Relaxed structures from a DFT study of the aqueous cleavage of the Si-O bond of SiF3-OSiH3 (a cluster model of SiO2) by H3PO4; 3 further explicit waters

They can include metastable forms and fragments. Learned potentials proposed many of the starting structures.

An intermediate (3 F, 12 H, 8 O, 1 P and 2 Si atoms, singlet), relaxed in B3LYP-D4 in a continuum of water:
26
pbc="F F F"
F 2.222 -0.535 0.056
Si 1.298 -1.766 -0.506
F 0.721 -2.871 0.547
F 2.662 -2.694 -0.754
O 0.873 -1.777 -2.086
Si -0.321 -1.092 -3.008
O -2.159 0.594 0.511
P -1.31 -0.638 0.859
O -0.836 -0.652 2.327
O -2.318 -1.834 0.717
O -0.151 -0.73 -0.121
O 1.401 2.095 0.584
O 0.688 1.196 3.058
O -0.987 2.447 -0.647
H -0.27 0.387 -2.925
H -1.656 -1.573 -2.587
H -0.061 -1.516 -4.403
H -1.672 1.392 -0.01
H -0.196 0.126 2.645
H -2.023 -2.694 1.065
H 1.774 1.247 0.275
H 2.11 2.749 0.483
H 0.975 1.642 2.221
H 0.199 1.866 3.562
H -0.069 2.397 -0.271
H -0.893 2.234 -1.59

The products' complex (3 F, 12 H, 8 O, 1 P and 2 Si atoms, singlet), relaxed in B3LYP-D4 in a continuum of water:
26
pbc="F F F"
F -2.835 -1.937 -1.59
Si -1.475 -1.733 -0.628
F -0.586 -1.322 -1.93
F -1.462 -3.313 -0.245
O 0.47 1.652 -0.945
Si -0.352 1.976 -2.361
O 2.046 -1.218 1.796
P 1.485 -1.425 0.377
O 1.999 -0.332 -0.592
O 2.027 -2.802 -0.139
O -0.024 -1.51 0.415
O -2.226 -0.618 0.345
O -0.838 1.494 1.338
O 1.179 0.785 3.009
H -0.393 3.44 -2.592
H -1.736 1.456 -2.283
H 0.406 1.316 -3.445
H -0.029 1.708 -0.076
H 1.394 0.492 -0.756
H 2.99 -2.882 -0.266
H -3.145 -0.423 0.104
H -1.411 0.728 1.079
H 1.82 1.513 3.018
H -1.44 2.21 1.595
H 0.42 1.101 2.449
H 1.715 -0.356 2.321

An intermediate (3 F, 12 H, 8 O, 1 P and 2 Si atoms, singlet), relaxed in B3LYP-D4 in a continuum of water:
26
pbc="F F F"
F -1.428 -1.808 1.108
Si -0.166 -0.714 1.332
F 0.855 -1.937 1.931
F -0.748 -0.334 2.859
O -1.377 0.562 0.581
Si -3.055 0.324 0.401
O 2.464 -0.496 -1.706
P 1.58 -1.543 -1.118
O 2.366 -2.527 -0.157
O 1.052 -2.432 -2.318
O 0.372 -1.01 -0.344
O 1.047 0.533 1.46
O 2.003 1.73 -0.477
O -0.48 2.39 -1.114
H -3.329 -0.677 -0.647
H -3.604 -0.07 1.709
H -3.565 1.649 -0.014
H -0.982 1.271 -0.014
H 1.98 -2.532 0.752
H 0.486 -3.182 -2.061
H 1.031 1.015 2.299
H 1.638 1.263 0.414
H 1.165 2.106 -0.873
H 2.261 0.932 -1.056
H -0.784 2.19 -2.016
H -0.781 3.297 -0.932

An intermediate (3 F, 12 H, 8 O, 1 P and 2 Si atoms, singlet), relaxed in B3LYP-D4 in a continuum of water:
26
pbc="F F F"
F -2.057 0.997 2.125
Si -0.791 0.025 1.586
F -0.896 -1.008 2.894
F 0.336 1.023 2.33
O -0.578 1.211 0.07
Si -1.661 1.383 -1.227
O 2.66 0.073 -0.196
P 1.659 -1.112 -0.121
O 1.077 -1.376 -1.519
O 2.546 -2.37 0.203
O 0.601 -0.955 0.939
O -1.155 -2.454 -1.433
O -1.847 -0.875 0.548
O 1.718 2.506 -0.001
H -1.235 2.642 -1.878
H -3.033 1.509 -0.703
H -1.531 0.259 -2.169
H 2.317 1.021 -0.134
H 0.221 1.815 0.093
H 2.998 -2.361 1.066
H 0.134 -1.885 -1.535
H -1.09 -3.375 -1.133
H -1.51 -1.931 -0.652
H -2.773 -0.85 0.828
H 1.88 3.086 -0.764
H 2.009 3.001 0.783
